Calculated properties

Calculations on SrRh$_{2}$B$_{2}$N [I4/mmm] with DFT-r2SCAN yield a lattice constant a of 3.851 Å, a lattice constant c of 10.15 Å, a density of 7.258 g/cm³ and a mean distance to the nearest neighbour of 1.911 Å.
Calculations on ScPtNiZn [F222] with DFT-r2SCAN yield a lattice constant a of 5.677 Å, a lattice constant b of 5.682 Å, a lattice constant c of 7.243 Å, a density of 10.35 g/cm³, a mean distance to the nearest neighbour of 2.704 Å and a mean distance from Zn to its 12 nearest neighbours of 2.749 Å.
Calculations on SnSiO$_{4}$ [Cmmm] (at 10 GPa) with DFT-r2SCAN yield a lattice constant a of 6.183 Å, a lattice constant b of 6.334 Å, a lattice constant c of 2.922 Å, a density of 6.118 g/cm³, a mean distance to the nearest neighbour of 1.812 Å and a shortest distance from O to its first shell of neighbours of 1.728 Å.
Calculations on GaMoO4F [P4/nmm] (at 8 GPa) with DFT-HSE06 yield a lattice constant a of 6.664 Å, a lattice constant c of 3.875 Å, a density of 4.799 g/cm³, a mean distance to the nearest neighbour of 1.787 Å, a shortest distance from Mo to its first shell of neighbours of 1.739 Å and a longest distance from Mo to its first shell of neighbours of 1.739 Å.
With DFT-r2SCAN, we obtain for BaSr$_{3}$Ni$_{4}$Si$_{4}$ [I4mm] a lattice constant a of 5.691 Å, a lattice constant c of 18.13 Å, a density of 4.226 g/cm³, a mean distance to the nearest neighbour of 2.598 Å, a shortest distance from Ni to its first shell of neighbours of 2.269 Å and a longest distance from Ni to its first shell of neighbours of 2.285 Å.
With DFT-r2SCAN, we obtain for Mg$_{4}$ZnSe$_{5}$ [R$\bar{3}$m] a lattice constant a of 3.849 Å, a lattice constant c of 47.12 Å, a density of 4.594 g/cm³ and a mean distance to the nearest neighbour of 2.714 Å.
Calculations on MgTiN$_{2}$ [Pnma] with DFT-r2SCAN yield a lattice constant a of 6.074 Å, a lattice constant b of 4.258 Å, a lattice constant c of 7.076 Å, a density of 3.637 g/cm³ and a mean distance to the nearest neighbour of 1.972 Å.
With DFT-r2SCAN, we obtain for MgLaNi$_{2}$P$_{2}$ [P$\bar{3}$m1] a lattice constant a of 3.973 Å, a lattice constant c of 7.027 Å, a density of 5.921 g/cm³ and a mean distance to the nearest neighbour of 2.482 Å.
Calculations on TaPtGa [F$\bar{4}$3m] with DFT-r2SCAN yield a lattice constant a of 6.020 Å, a density of 13.57 g/cm³ and a mean distance to the nearest neighbour of 2.607 Å.
With DFT-r2SCAN, we obtain for LiIBr2 [P6_3/mmc, No. 194] a lattice constant a of 4.224 Å, a lattice constant c of 16.32 Å, a density of 3.867 g/cm³, a mean distance to the nearest neighbour of 2.742 Å, a shortest distance from Br to its first shell of neighbours of 2.726 Å and a longest distance from Br to its first shell of neighbours of 2.790 Å.
With DFT-r2SCAN, we obtain for SrPt$_{2}$Zn$_{3}$ [P6/mmm] a lattice constant a of 5.573 Å, a lattice constant c of 4.090 Å, a density of 10.18 g/cm³, a mean distance to the nearest neighbour of 2.704 Å, a shortest distance from Zn to its first shell of neighbours of 2.602 Å and a longest distance from Zn to its first shell of neighbours of 2.786 Å.
Calculations on Al$_{2}$AsSb [P3m1] (at 0.5 GPa) with DFT-r2SCAN yield a lattice constant a of 4.168 Å, a lattice constant c of 6.887 Å, a density of 4.016 g/cm³, a mean distance to the nearest neighbour of 2.516 Å, a shortest distance from Al to its first shell of neighbours of 2.467 Å and a longest distance from Al to its first shell of neighbours of 2.667 Å.
With DFT-r2SCAN, we obtain for K2MgGeTe4 [I-42m] a lattice constant a of 8.660 Å, a lattice constant c of 7.179 Å, a density of 4.229 g/cm³ and a mean distance to the nearest neighbour of 2.886 Å.
With DFT-PBEsol, we obtain for GdCoSi$_{3}$ [Fmm2] a lattice constant a of 5.696 Å, a lattice constant b of 5.702 Å, a lattice constant c of 9.458 Å, a density of 6.497 g/cm³, a mean distance to the nearest neighbour of 2.355 Å and a mean distance from Si to its nearest neighbour of 2.217 Å.
With DFT-r2SCAN, we obtain for Ga$_{3}$AlAsSb$_{2}$P [Pm] a lattice constant a of 5.831 Å, a lattice constant b of 4.136 Å, a lattice constant c of 8.288 Å, a density of 4.865 g/cm³, a mean distance to the nearest neighbour of 2.462 Å and a β of the conventional cell of 90.14 °.
With DFT-r2SCAN, we obtain for La2GaAl2Sn [Amm2] a lattice constant a of 8.982 Å, a lattice constant b of 4.458 Å, a lattice constant c of 7.736 Å, a density of 5.577 g/cm³, a mean distance to the nearest neighbour of 2.842 Å and a mean distance from Sn to its 3 nearest neighbours of 2.576 Å.
Calculations on Nowotny–Juza lithium zinc nitride (-0.5% uniaxial strain along [111]) with DFT-PBEsol yield a lattice constant a of 4.855 Å, a density of 5.010 g/cm³, a mean distance to the nearest neighbour of 2.093 Å, a shortest distance from Zn to its first shell of neighbours of 2.095 Å, a longest distance from Zn to its first shell of neighbours of 2.105 Å and a mean transverse strain of 0.126 %. In experiments on unstrained LiZnN (antifluorite type, F-43m), the density is 4.61 g/cm³. In experiments on unstrained LiZnN (C1_b, F-43m), a = 4.877 Å (ordered).
Calculations on YScO$_{3}$ (yttrium orthoscandate) [R32] with DFT-r2SCAN yield a lattice constant a of 5.575 Å, a lattice constant c of 14.57 Å, a density of 4.620 g/cm³ and a mean distance to the nearest neighbour of 2.151 Å. Measurements on YScO3 (perovskite, Pnma) find a density of 4.931 g/cm³ (from unit-cell volume).
With DFT-r2SCAN, we obtain for Sc$_{2}$NiGa [P4/mmm] a lattice constant a of 3.240 Å, a lattice constant c of 6.530 Å, a density of 5.290 g/cm³ and a mean distance to the nearest neighbour of 2.780 Å.
With DFT-r2SCAN, we obtain for Mg$_{4}$TaNbN$_{6}$ [C2] a lattice constant a of 9.474 Å, a lattice constant b of 6.155 Å, a lattice constant c of 5.691 Å, a density of 5.141 g/cm³, a mean distance to the nearest neighbour of 2.008 Å and a β of the conventional cell of 117.6 °.
With DFT-r2SCAN, we obtain for MgYCuP2 [Cm] a lattice constant a of 6.967 Å, a lattice constant b of 4.024 Å, a lattice constant c of 6.745 Å, a density of 4.192 g/cm³, a mean distance to the nearest neighbour of 2.521 Å and a mean distance from P to its 7 nearest neighbours of 2.654 Å.
Calculations on CsRbNa$_{2}$S$_{2}$ [P4mm] with DFT-r2SCAN yield a lattice constant a of 4.757 Å, a lattice constant c of 7.724 Å, a density of 3.120 g/cm³ and a mean distance to the nearest neighbour of 3.048 Å.
With DFT-r2SCAN, we obtain for WAl [Fd$\bar{3}$m] a lattice constant a of 6.220 Å, a density of 11.64 g/cm³ and a mean distance to the nearest neighbour of 2.693 Å.
With DFT-HSE06, we obtain for BaAuBSe$_{3}$ [C2/m] (at 6 GPa) a lattice constant a of 11.46 Å, a lattice constant b of 6.691 Å, a lattice constant c of 7.891 Å, a density of 7.105 g/cm³, a mean distance to the nearest neighbour of 2.230 Å and a mean distance from the Au site to its 5 nearest neighbours of 2.772 Å.